{"formula": "ScGaN2", "sg": "P2/m", "case": "+1.2% (100) biaxial strain", "xc": "PET-OMAD-S (machine-learned potential)", "remark": "without LO-TO splitting", "ω_max(Γ) [cm-1]": 692}